Calculated properties

PbCd2Zn3Se6 in Cm, neutral vacancy on the cadmium sublattice (VCd) (site 1 of 2), 36 atoms/cell by DFT-PBE (remark: doubtful) -> net spin magnetic moment per cell 0.454 Bohr magnetons, maximum atom-resolved spin moment 0.042 Bohr magnetons
cubic Si3N4, carbon-for-nitrogen substitution (CN), 3.12% C substitution by DFT-PBEsol -> net spin magnetic moment per cell 0.999 Bohr magnetons, maximum atom-resolved spin moment 0.248 Bohr magnetons
LaYNb2O8 in C2, Hf substituting for Nb (site 2 of 2), 1 in 4 by DFT (LDA) (remark: doubtful: the moment doesn't fit the electron count, so bands are partly filled on this k-mesh) -> net spin magnetic moment per cell 0.838 Bohr magnetons, maximum atom-resolved spin moment 0.098 Bohr magnetons
NiCu2 in Fm-3m, cobalt-for-nickel substitution (CoNi), 1 of 8 replaced by AM05 (remark: doubtful: the moment doesn't fit the electron count, so bands are partly filled on this k-mesh) -> net spin magnetic moment per cell 0.812 Bohr magnetons, maximum atom-resolved spin moment 1.159 Bohr magnetons